Simulation summary

Q: What does r²SCAN+rVV10 give for a neutral Cd-site vacancy (site 3 of 4) in Cd₄Zn₂S₃Te₃ [P1, #1] (24-site supercell, all Δμ = 0 relative to the elemental phases)?
A: The defect formation energy is 3.0 eV.

Task: estimate the PET-OMat-S (machine-learned potential) result for Ru6Ge2Si [P-62m].
Answer: volume 14 Å³/atom

Q: What does MACE-MPA-0 (machine-learned potential) give for a neutral Nb-site vacancy (site 4 of 6) in ordered NbAs₀.₁₂₅P₀.₈₇₅ [Amm2, #38] (32-site supercell, all Δμ = 0 relative to the elemental phases)?
A: The defect formation energy is 2.8 eV.

Task: estimate the DFT (PBEsol) result for Nb substituting for Pt (next to 6 Te) in mitrofanovite Pt3Te4 [R-3m] (1 in 12).
Answer: density of states within about 0.4 eV of the Fermi level 0.402 states/eV per atom

Q: What does r²SCAN+rVV10 give for a Pd dopant on a Cu site (site 1 of 3) in AuCu₆Sn₅ [P6̄m2, #187] (on 1 of 18 sublattice sites) (remark: doubtful)?
A: The substitution energy is -1.0 eV.

Task: estimate the SCAN+rVV10 result for a neutral Na-site vacancy in NaC₂O₂ [P2₁/c, #14] (40-site supercell, all Δμ = 0 relative to the elemental phases) (remark: doubtful: it includes the strain energy of another functional's geometry).
Answer: defect formation energy 4.1 eV

Task: estimate the HSE12 result for the (101) surface of MgS [P42/mnm] (10.5 Å film).
Answer: computed smallest direct gap 4.481 eV

Q: What does PET-OMat-S (machine-learned potential) give for a Pb dopant on a Sn site in BeCu₂SnSe₄ [I4̄, #82] (on 1 of 4 sublattice sites)?
A: The substitution energy is 0.5 eV.

Q: What does HSE06 hybrid DFT give for a HfO₂(001) slab [C2/m, #12] (film 8.1 angstroms in thickness)?
A: The mean distance to the nearest neighbour is 1.951 Å, the distance between the film's outermost nuclei is 7.004 Å and the shortest distance between two atoms is 1.927 Å.

Task: estimate the HSE06 hybrid DFT result for a Sb dopant on a P site in skutterudite YRu₄P₁₂ (on 1 of 24 sublattice sites) (remark: doubtful: it includes the strain energy of another functional's geometry).
Answer: substitution energy 1.3 eV

Task: estimate the SCAN+rVV10 result for NbPtAg₃Pd [Pm, #6].
Answer: density of states within about 0.4 eV of the Fermi level 0.595 states/eV per atom

Task: estimate the r2SCAN meta-GGA result for Mg3ScZr2 [C2/m].
Answer: lattice constant a 20.01 Å, lattice constant b 3.156 Å and lattice constant c 10.13 Å

Task: estimate the r²SCAN+D3(BJ) result for Bi substituting for Mo (site 1 of 2) in WMoS3Se [Imm2] (1 in 4).
Answer: lattice constant a 3.310 Å, lattice constant b 24.83 Å, lattice constant c 5.721 Å, mean distance from the doped site to its 6 nearest neighbours 2.616 Å and change in volume per atom 5.306 %

Task: estimate the DFT (PBEsol) result for a Cd dopant on a Cr site (8-fold site) in Cr₄VTe₈ [P3̄m1, #164] (on 1 of 8 sublattice sites).
Answer: lattice constant a 7.803 Å, lattice constant c 6.090 Å, mean distance from the doped site to its 8 nearest neighbours 2.954 Å and change in volume per atom 4.641 %

Q: What does PET-MAD-S 1.6 (machine-learned potential) give for a La dopant on a Ba site in BaY₂O₄ [Cmcm, #63] (on 1 of 4 sublattice sites)?
A: The substitution energy is -0.7 eV.

Q: What does DFT (PBEsol) give for a Zr dopant on an Y site in La₂Y₂Lu₂O₉ [P3̄m1, #164] (on 1 of 6 sublattice sites)?
A: The computed widest gap near the Fermi level is 3.189 eV and the computed gap between filled and empty levels is 0.134 eV.

Task: estimate the BEEF-vdW result for a MnCuGa(112̄0) slab [P6₃/mmc, #194] (film 8.2 angstroms in thickness).
Answer: work function 4.7 eV

Task: estimate the r2SCAN meta-GGA result for a CaLaCuTe₃(010) slab [P2₁/m, #11] (film 4.3 angstroms in thickness).
Answer: ionization energy 5.2 eV

Q: What does DFT (PBEsol) give for ordered Al₀.₅In₁.₅O₃ [Imm2, #44]?
A: The hole mass (harmonic mean over directions) is 3.052 m_e and the highest zone-centre vibration of the computed cell is 717.1 cm⁻¹.

Q: What does HSE06 hybrid DFT give for an ordered Hf₀.₇Zr₀.₃(100) slab [Immm, #71] (film 9.6 angstroms in thickness)?
A: The computed band gap is 0.0 eV.

Q: What does MACE-MPA-0 (machine-learned potential) give for a Zn dopant on an Al site in Ga₅AlAs₅Sb [Pm, #6] (on 1 of 4 sublattice sites)?
A: The substitution energy is 0.4 eV.

Task: estimate the DFT-LDA result for a sheet of Pb8S4Te3Se (remark: doubtful: it includes the strain energy of another functional's geometry).
Answer: energy of mixing from Pb2SSe and Pb2STe as such sheets 0.449 meV/atom

Q: What does r2SCAN meta-GGA give for a slab cut parallel to the (100) plane of SrInAlTe₄ (thickness ≈ 12 Å, indices referred to the ordered cell, S substituted for the outermost Te)?
A: The computed smallest direct gap is 1.913 eV.

Q: What does HSE06 hybrid DFT give for the (100) surface of AuInTe2 [P21] (20.5 Å film)?
A: The computed smallest direct gap is 1.120 eV.

Q: What does PET-OMat-S (machine-learned potential) give for MgNbPt₂ [P4/mmm, #123]?
A: The lowest optical phonon at the zone centre (negative if imaginary) is 86.96 cm⁻¹.

Task: estimate the DFT (PBEsol) result for the (100) surface of Hf2MoZn2 [Cmmm] (7.3 Å film).
Answer: work function 3.9 eV

Q: What does DFT (PBEsol) give for PdAl [Pnma, #62]?
A: The density of states within about 0.4 eV of the Fermi level is 0.408 states/eV per atom.

Task: estimate the r2SCAN meta-GGA result for SrNiAs₂ [Cmcm, #63] (remark: doubtful).
Answer: density of states within about 0.2 eV of the Fermi level 0.323 states/eV per atom

Task: estimate the PBEsol+DMFT result for Fe₅CoGe₆ [P2/m, #10].
Answer: largest lasting moment of a d shell in the paramagnet 1.284 μB and largest instantaneous moment of a d shell 2.043 μB

Task: estimate the SCAN result for a Mg₃SSe₂(100) slab [Immm, #71] (film 9.5 angstroms in thickness) (remark: doubtful: it includes the strain energy of another functional's geometry).
Answer: surface energy 0.9 J/m2

Q: What does DFT (PBEsol) give for NbB₃ [C2/c, #15]?
A: The energy of formation is -0.6 eV/atom.

Task: estimate the r2SCAN meta-GGA result for an Al dopant on a Si site in Pd₅Si [Cmcm, #63] (on 1 of 6 sublattice sites).
Answer: substitution energy -0.5 eV